DFT results

aluminum arsenide [F$\bar{4}$3m], As recoil, E$_{PKA}$ = 32.6 eV, one run, T = 0 K, 144 atoms, CN = 4 (Al), initial velocity ≈3° off [110] and 33° off the PKA→bonded neighbor vector, impact parameter b = 0.2 Å to As 4.0 Å ahead; r2SCAN molecular dynamics; kinetic energy of the struck atom (at 6.18 fs): 30.61 eV; kinetic energy of the struck atom (at 8.74 fs): 28.50 eV; kinetic energy of the struck atom (at 12.78 fs): 24.41 eV; kinetic energy of the struck atom (at 18.66 fs): 20.65 eV; kinetic energy of the struck atom (at 26.61 fs): 16.89 eV; kinetic energy of the struck atom (at 40.96 fs): 4.53 eV
IGZO, O recoil, layered Ga/Zn-ordered phase, b < a < c, coordinated to 1 Ga + 3 In, 182 atoms, T = 0 K, direction about 3° from [100] at 62° to the closest bond, passing 0.9 Å from the In atom 3.9 Å along the path, one run at 14.3 eV recoil; r2SCAN molecular dynamics (remark: may be off, as a trajectory didn't conserve energy well); kinetic energy of the struck atom (at 2.57 fs): 13.87 eV; kinetic energy of the struck atom (at 4.28 fs): 13.25 eV; kinetic energy of the struck atom (at 6.02 fs): 12.47 eV; kinetic energy of the struck atom (at 8.69 fs): 11.11 eV; kinetic energy of the struck atom (at 12.46 fs): 8.98 eV; kinetic energy of the struck atom (at 18.9 fs): 5.34 eV